BaCu₂S₂(101) on a NaYS₂(0001) substrate | r2SCAN+rVV10 | work of separation: 0.80 J/m² | shortest distance across: 2.59 Å | interface dipole: 3.38 eV
Pt₃Lu electrode on Al₂O₃ | r²SCAN (remark: a learned potential made the glass; this method failed a lab check: effective work function on HfO₂) | effective work function: 4.639 eV
MoSe₂(0001)/cubic CdSe(111)A heterojunction | r2SCAN+rVV10 with HSE06 band edges | valence offset (film less substrate): 0.93 eV | conduction offset (film less substrate): 0.94 eV
Ir₃Ta electrode on ZrO₂ | r²SCAN (remark: a learned potential made the glass; this method failed a lab check: effective work function on HfO₂) | effective work function: 4.509 eV
CuAu(101) on IrO2(100) (rutile structure) | r2SCAN+rVV10 | work of separation: 2.17 J/m² | work of adhesion (at most twice the metal's surface energy): 2.17 J/m² | spacing: 1.69 Å
CoSi₂(111)/1L Bi₂Se₃ junction | r2SCAN+rVV10 | unrelaxed work of separation: 0.370 J/m² | spacing: 2.91 Å | work function of the contact: 5.216 eV | change of vacuum level on adding the sheet: -0.168 eV
junction between GaAs and GaAsP (P fraction 0.125), (001) orientation, at the in-plane lattice constant of In₀.₁₈₇₅Al₀.₈₁₂₅P | HSE06 + spin-orbit coupling | electron barrier from the first layer into the second: 0.060 eV | hole barrier from the first layer into the second: 0.073 eV | calculated first layer's gap: 1.408 eV | calculated second layer's gap: 1.540 eV
NdCd(110)/Y₂Si₂O₇(110) interface | r2SCAN+rVV10 with HSE06 band edges (remark: this method failed a lab check: a barrier's change between two metals on one substrate; 4f levels left out) | electron barrier: 1.57 eV | hole barrier: 5.05 eV
PdGa(100) on an InBr(010) substrate | r2SCAN+rVV10 | shortest distance across: 2.63 Å | interface dipole: 0.55 eV
CaMg₂Sb₂(0001) on a rhombohedral InSe(0001) substrate | r2SCAN+rVV10 | work of separation: 0.32 J/m² | shortest distance across: 3.05 Å | interface dipole: -0.27 eV
Tl on top of AlSb(001) | r²SCAN | interface energy: 0.50 J/m²
tetragonal ZrO₂(100)/SiC(110) [F4̄3m] heterojunction | r2SCAN+rVV10 with HSE06 band edges | valence offset (film less substrate): -3.39 eV | conduction offset (film less substrate): 0.08 eV; vs experimental value: the interface of ZrO2 with SiC (4H): conduction band offset 1.6 eV (ZrO2's edge is the higher)
junction between InAsP (P fraction 0.375) and Hg₀.₀₆₂₅Cd₀.₉₃₇₅S₀.₃₁₂₅Se₀.₆₈₇₅, (110) orientation, at the in-plane lattice constant of InAs | HSE06 + spin-orbit coupling | hole barrier from the first layer into the second: 0.745 eV | calculated first layer's gap: 0.510 eV | calculated second layer's gap: 1.375 eV
WC(101̄0) on a SrNbO₃(010) substrate | r2SCAN+rVV10 | work of separation: 3.23 J/m² | shortest distance across: 2.29 Å | contact potential: 3.54 eV
B substituting for Ge or Si at the NiSi₀.₅Ge₀.₅(101̄)/Si₀.₅Ge₀.₅(111) interface, sheet concentration of 0.94×10¹⁴ atoms/cm² | r²SCAN (remark: the Fermi level reaches a band edge; an idealized interface; this method failed its lab check) | shift of the electron barrier (doped less clean): 0.24 eV
ScGe(010)/VS₄(111̄) interface | r2SCAN+rVV10 with HSE06 band edges (remark: this method failed a lab check: a barrier's change between two metals on one substrate) | electron barrier: 0.68 eV | hole barrier: 0.88 eV
junction between AlN and In₀.₀₆₂₅Al₀.₃₁₂₅Ga₀.₆₂₅N, (0001) orientation, at the in-plane lattice constant of AlN | HSE06 + spin-orbit coupling | electron barrier from the first layer into the second: -1.321 eV | calculated first layer's gap: 5.636 eV | calculated second layer's gap: 3.523 eV
F-43m InSb(110) on P-4m2 InGaSb2(100) [zincblende (110)] | HSE (remark: not checked against measurements) | valence offset (film less substrate): -0.06 eV | conduction offset (film less substrate): -0.09 eV
Mo(110)/AlN(112̄0) (wurtzite type) stack | r2SCAN+rVV10 (remark: this method failed its lab check) | work of separation: 2.56 J/m² | work of adhesion (at most twice the metal's surface energy): 2.56 J/m² | contact angle: 104 degrees
BaWO₄(001)/Pb₂ZrTiO₆(110) [perovskite (100)] heterojunction | r2SCAN+rVV10 with HSE06 band edges | valence offset (film less substrate): -2.68 eV
TiSi₃ electrode on HfO₂ | r²SCAN (remark: a learned potential made the glass) | work function of the parted electrode: 4.320 eV | unrelaxed work of separation: 1.819 J/m²
P42/mnm MoO2(101) on Pbam PbZrO3(011) | r2SCAN+rVV10 | shortest distance across: 1.86 Å | interface dipole: 0.24 eV
Cd(0001) on In2O3(110) (bixbyite structure) | r2SCAN+rVV10 | spacing: 2.40 Å
AlGa₃N₄(010) [wurtzite (11-20)]/AlGaN₂(100) [wurtzite (11-20)] heterojunction | r2SCAN+rVV10 with HSE06 band edges | valence offset (film less substrate): 0.27 eV | conduction offset (film less substrate): -0.38 eV